First-principles data

Q: What does HSE give for tetragonal HfWNbC₃ (hafnium tungsten niobium carbide) (I4mm, No. 107)?
A: The electronic density of states near the Fermi level (within about 0.2 eV) is 0.306 states/eV per atom.

Task: estimate the DFT-LDA result for trigonal Ni-Ag-Sn compound Ni₂AgSn₂ (P3m1, No. 156).
Answer: electronic density of states near the Fermi level (within about 0.2 eV) 0.365 states/eV per atom

Task: estimate the SCAN+rVV10 result for tetragonal Hf-Mo-In compound Hf₂MoIn (P4/mmm, No. 123).
Answer: electronic density of states near the Fermi level (within about 0.2 eV) 0.506 states/eV per atom and avg. Fermi velocity vF 4.496 10⁵ m/s

Q: What does r²SCAN give for W6GeSi2 (P-62m)?
A: The electronic density of states near the Fermi level (within about 0.2 eV) is 0.487 states/eV per atom.

Q: What does MS0 give for monoclinic La₂Ag₂O₅ (lanthanum silver oxide) (C2/m, No. 12) (-4.5% (100) biaxial strain)?
A: The electronic density of states near the Fermi level (within about 0.2 eV) is 0.275 states/eV per atom.

Q: What does HSE give for orthorhombic Ti-Cr compound TiCr₃ (Immm, No. 71)?
A: The electronic density of states near the Fermi level (within about 0.2 eV) is 0.466 states/eV per atom and the avg. Fermi velocity vF is 4.883 10⁵ m/s.

Q: What does AM05 give for Zr2NbAuN (P4/mmm)?
A: The electronic density of states near the Fermi level (within about 0.2 eV) is 0.596 states/eV per atom.

Q: What does rev-vdW-DF2 give for trigonal ReNiPdSe₆ (rhenium nickel palladium selenide) (P312, No. 149)?
A: The electronic density of states near the Fermi level (within about 0.2 eV) is 0.796 states/eV per atom.

Task: estimate the r²SCAN result for VBiTe (Pmn21) (remark: not the ground state).
Answer: electronic density of states near the Fermi level (within about 0.2 eV) 0.658 states/eV per atom, spin polarisation in the vicinity of the Fermi level 70.07 % and largest local spin magnetic moment μ_spin 2.381 Bohr magnetons

Q: What does HSE give for tetragonal Nb-V-Rh compound NbV₂Rh₃ (P4/mmm, No. 123)?
A: The electronic density of states near the Fermi level (within about 0.2 eV) is 0.853 states/eV per atom.

Task: estimate the optB86b-vdW result for orthorhombic PtMn₃B₂ (platinum manganese boride) (Fmm2, No. 42).
Answer: electronic density of states near the Fermi level (within about 0.2 eV) 0.839 states/eV per atom, spin polarisation in the vicinity of the Fermi level 8.35 % and largest local spin magnetic moment μ_spin 2.632 Bohr magnetons

Q: What does SG4 give for orthorhombic CoSi (cobalt silicide) (Pnma, No. 62) (biaxially strained by +2.4% in the (001) plane, cell otherwise fixed)?
A: The electronic density of states near the Fermi level (within about 0.2 eV) is 0.701 states/eV per atom, the strain energy is 18.54 meV/atom and the average in-plane stress (tensile positive) is 10.47 GPa.

Task: estimate the WC result for SnGe (P3m1).
Answer: electronic density of states near the Fermi level (within about 0.2 eV) 0.153 states/eV per atom

Task: estimate the MS2 result for cubic Mg-Y-Al compound MgY₂Al (Fm3̄m, No. 225).
Answer: electronic density of states near the Fermi level (within about 0.2 eV) 0.524 states/eV per atom and avg. Fermi velocity vF 3.863 10⁵ m/s

Q: What does SG4 give for cubic Mo-Pb compound Mo₃Pb (Pm3̄n, No. 223) (lattice parameters set to Mo₃Sn values)?
A: The electronic density of states near the Fermi level (within about 0.2 eV) is 0.619 states/eV per atom.

Task: estimate the GGA-PBEsol result for rhombohedral Fe-Co compound FeCo₄ (R3̄m, No. 166).
Answer: electronic density of states near the Fermi level (within about 0.2 eV) 1.090 states/eV per atom, spin polarisation in the vicinity of the Fermi level -58.32 %, Hill shear modulus 91.78 GPa, Young's modulus (Voigt–Reuss–Hill average) 242.7 GPa, stiffness matrix element C11 393.4 GPa and stiffness matrix element C12 156.1 GPa

Q: What does TM give for orthorhombic Ca-Cu-In compound CaCuIn₂ (Cmcm, No. 63) (pressure: 2 GPa)?
A: The electronic density of states near the Fermi level (within about 0.2 eV) is 0.295 states/eV per atom.

Q: What does r²SCAN give for Mg2Zn2S3Te (Cmmm)?
A: The electronic density of states near the Fermi level (within about 0.2 eV) is 0.101 states/eV per atom, the Hill shear modulus is 43.11 GPa, the Young's modulus (Voigt–Reuss–Hill average) is 108.8 GPa, the VRH Poisson's ratio is 0.262, the longitudinal sound speed in the polycrystalline material is 5.495 km/s and the polycrystalline transverse sound velocity is 3.122 km/s.

Q: What does GGA-PBEsol give for BaTiAs2 (P63/mmc) (+3.6% biaxial strain in the (0001) plane) (remark: doubtful)?
A: The electronic density of states near the Fermi level (within about 0.2 eV) is 0.333 states/eV per atom.

Task: estimate the r²SCAN result for Zr3HfSi4 (Pm).
Answer: electronic density of states near the Fermi level (within about 0.2 eV) 0.230 states/eV per atom

Task: estimate the HSE result for rocksalt ScS (under uniaxial strain of -0.75% in the [001] direction).
Answer: electronic density of states near the Fermi level (within about 0.2 eV) 0.415 states/eV per atom, avg. Fermi velocity vF 9.251 10⁵ m/s, strain energy 0.754 meV/atom and uniaxial stress σ (positive in tension) -1.913 GPa

Q: What does MS2 give for cubic Ca-Li-Lu-In compound CaLiLuIn (F4̄3m, No. 216)?
A: The electronic density of states near the Fermi level (within about 0.2 eV) is 0.604 states/eV per atom and the avg. Fermi velocity vF is 4.078 10⁵ m/s.

Q: What does HSE give for L11 PtCu (pressure: 3 GPa)?
A: The electronic density of states near the Fermi level (within about 0.2 eV) is 0.293 states/eV per atom and the avg. Fermi velocity vF is 10.71 10⁵ m/s.

Task: estimate the rMS-RPBEl result for cubic Nb-Hg compound Nb₃Hg (Pm3̄n, No. 223).
Answer: electronic density of states near the Fermi level (within about 0.2 eV) 1.566 states/eV per atom

Task: estimate the HSE result for Cu3Au-type AuAg₃ (remark: doubtful).
Answer: electronic density of states near the Fermi level (within about 0.2 eV) 0.270 states/eV per atom and avg. Fermi velocity vF 12.21 10⁵ m/s

Task: estimate the TM result for tetragonal La₂AlTe (lanthanum aluminum telluride) (P4/mmm, No. 123) (lattice parameters set to La₂GaTe values).
Answer: electronic density of states near the Fermi level (within about 0.2 eV) 0.763 states/eV per atom and avg. Fermi velocity vF 3.237 10⁵ m/s

Q: What does HSE give for hexagonal ordered Sn₀.₅Ge₀.₅N (P6₃/mmc, No. 194)?
A: The electronic density of states near the Fermi level (within about 0.2 eV) is 0.041 states/eV per atom.

Q: What does DFT-LDA give for tetragonal Nb-Pt compound Nb₂Pt (I4/mcm, No. 140) (-0.8% (001) biaxial strain)?
A: The electronic density of states near the Fermi level (within about 0.2 eV) is 0.987 states/eV per atom.

Q: What does r²SCAN give for CaNb2Ir2 (I4/mmm)?
A: The electronic density of states near the Fermi level (within about 0.2 eV) is 0.493 states/eV per atom, the intraband plasma frequency ωp (isotropic average) is 3.683 eV, the free-carrier plasma energy in the ab plane is 3.557 eV, the intraband plasma energy for polarisation parallel to the c axis is 3.923 eV, the orientation-averaged ρλ product is 17.12 10⁻¹⁶ Ω m² and the in-plane ρ0 × λ (⊥ c) is 19.92 10⁻¹⁶ Ω m².

Task: estimate the DFT-LDA result for orthorhombic Ba₂Zn₄AlGaSn₂ (Amm2, No. 38) (remark: doubtful).
Answer: electronic density of states near the Fermi level (within about 0.2 eV) 0.381 states/eV per atom

Task: estimate the DFT-LDA result for rhombohedral ZnWF₆ (zinc tungsten fluoride) (R3̄, No. 148).
Answer: electronic density of states near the Fermi level (within about 0.2 eV) 1.724 states/eV per atom

Task: estimate the GGA-PBEsol result for cubic La-Cu-Sn compound LaCuSn (F4̄3m, No. 216).
Answer: electronic density of states near the Fermi level (within about 0.2 eV) 0.127 states/eV per atom, Hill shear modulus 36.66 GPa, Young's modulus (Voigt–Reuss–Hill average) 94.32 GPa, stiffness matrix element C11 156.2 GPa, stiffness matrix element C12 32.29 GPa and stiffness matrix element C44 25.43 GPa